Computed values

RbNaIn$_2$Si$_2$ (space group P4mm) was studied in PET-OMat-S (machine-learned potential), where its bulk elastic modulus equals 22 GPa.

VGa (space group Cmcm) (+1.5% biaxial strain in the (001) plane) was studied in r2SCAN+SOC, where its average volume per atom equals 14.1 Å³/atom.

ordered Na$_2$Se$_{0.5}$S$_{0.5}$ (space group Pmmn) (2/2 superlattice) was studied in DFT-PBEsol, where its mean nearest-neighbour (NN) distance of selenium for a coordination number of 8 equals 2.904 Å.

Within DFT (LDA), Zn$_2$Si (space group Fm$\bar{3}$m) is found to have a bulk elastic modulus of 89 GPa.

sudovikovite (platinum diselenide) ([11$\bar{2}$0]–[0001] shear strain: +1.5%) was studied in rVV10, where its D(E) averaged from about 0.2 eV below to about 0.2 eV above E$_F$ equals 0.265 states/eV per atom, its average band velocity magnitude at E$_F$ equals 3.943 10⁵ m/s, its strain energy equals 0.414 meV per atom and its shear component of the stress tensor equals 0.403 GPa.

Rb$_3$YCl$_6$ (space group R$\bar{3}$) was studied in DFT-r2SCAN, where its CBM effective mass equals 0.65 m₀.

Ti$_8$LiPtCu$_2$ (space group C2/m) was studied in optB86b-vdW, where its D(E) averaged from about 0.4 eV below to about 0.4 eV above E$_F$ equals 0.820 states/eV per atom.

Pt$_5$Ag (space group Cmmm) was studied in MACE-MPA-0 (machine-learned potential), where its average volume per atom equals 15.8 Å³/atom.

BaSc$_2$As$_2$ (space group I4/mmm) was studied in DFT-PBEsol, where its E$_f$ equals -1.10 eV per atom.

Within DFT-r2SCAN, InAl4As4Sb (space group Imm2) is found to have a directionally averaged hole effective mass (harmonic mean) of 0.241 m₀.

Within rSCAN, cubic rubidium hexabromotellurate is found to have an average volume per atom of 35.4 Å³/atom.

NaLi5O6 (space group Cm) was studied in DFT-PBEsol, where its CBM effective mass equals 1.29 m₀.

CaMnBr$_5$Cl (space group P1) was studied in DFT (LDA) (remark: doubtful: it includes the strain energy of another functional's geometry), where its E$_f$ equals -1.53 eV per atom.

BaSrBiTaO$_6$ (space group R3) was studied in r2SCAN+D3(BJ)-ATM, where its static dielectric constant κ equals 67.9.

Within DFT-HSE06, CaZn7O8 (space group P3m1) is found to have a calculated lowest direct bandgap of 2.819 eV.

PbBi2S4 (space group R-3m) was studied in rVV10, where its bulk elastic modulus equals 41 GPa. Measurements on PbBi2S4 (galenobismutite, Pnma) find a bulk modulus of 43.9 GPa (single crystal, single-crystal X-ray diffraction).

CoNi$_2$Ga (space group P4/mmm) (-3% axial strain along [001] at fixed cross-section) was studied in DFT-PBEsol (remark: without LO-TO splitting), where its highest optical phonon frequency at Γ equals 304 cm-1.

InGaSSe (space group P3m1) (under biaxial strain of -0.75% in the (0001) plane) was studied in r2SCAN+D3(BJ), where its average volume per atom equals 25.1 Å³/atom.

Within AM05, MnReAl10 (space group Imm2) is found to have an E$_{mix}$ (ref. MnAl$_5$ and ReAl$_5$, both P$\bar{6}$2m) of 3.856 meV per atom.

Within DFT-PBEsol, BaSr$_2$Cd (space group I4/mmm) (keeping the BaSr$_2$Zn lattice) (remark: without LO-TO splitting) is found to have a highest optical phonon frequency at Γ of 114 cm-1.

Within RPA@r2SCAN, CaCd$_3$O$_4$ (space group Pm$\bar{3}$m) is found to have an E$_f$ of -1.76 eV per atom.

Within vdW-DF-cx, ScAl$_2$ (space group P6$_3$/mmc) is found to have a D(E) averaged from about 0.4 eV below to about 0.4 eV above E$_F$ of 0.604 states/eV per atom.

Within HISS, InB$_2$N$_2$P (space group P3m1) is found to have a D(E) averaged from about 0.4 eV below to about 0.4 eV above E$_F$ of 0.155 states/eV per atom.

BaSrCaFeS6 (space group F-43m) was studied in r2SCAN+rVV10, where its D(E) averaged from about 0.2 eV below to about 0.2 eV above E$_F$ equals 0.502 states/eV per atom, its spin polarization near the Fermi level equals -35.37 % and its largest local spin magnetic moment μ$_{spin}$ equals 2.582 μ_B.

Within DFT-PBEsol, Ba4MgCd (space group P4/mmm) is found to have a D(E) averaged from about 0.2 eV below to about 0.2 eV above E$_F$ of 1.093 states/eV per atom, a G$_{Hill}$ of 9.88 GPa, a polycrystalline Young's modulus (Hill) of 24.05 GPa, a C$_{11}$ of 26.70 GPa, a C$_{12}$ of 8.66 GPa and a C$_{13}$ of 9.44 GPa.

Within DFT-HSE06, HfVF$_6$ (space group Fm$\bar{3}$m) is found to have a lowest optical-branch frequency at the BZ center (negative for an imaginary mode) of 28.84 cm-1.

Within DFT-HSE06, HgScAu2Si2 (space group P-6m2) (+4.5% biaxial strain in the (0001) plane) (remark: without LO-TO splitting) is found to have a highest optical phonon frequency at Γ of 291 cm-1.

AgAuI2 (space group P63/mmc) was studied in optB86b-vdW, where its E$_f$ equals -0.23 eV per atom.

TaCu$_2$Al (space group P4mm) was studied in MACE-MPA-0 (machine-learned potential) (remark: without LO-TO splitting), where its highest optical phonon frequency at Γ equals 288 cm-1.

Within DFT-PBEsol, Sc$_2$Ru$_3$Pt (space group R$\bar{3}$m) is found to have an average volume per atom of 16.1 Å³/atom.

Within HISS, BaCaGa$_4$O$_8$ (space group Imm2) (under an applied pressure of 10 GPa) is found to have a calculated energy gap of 6.13 eV.

Within DFT-r2SCAN, Ga3BN3P (space group P3m1) (remark: without LO-TO splitting) is found to have a highest optical phonon frequency at Γ of 898 cm-1.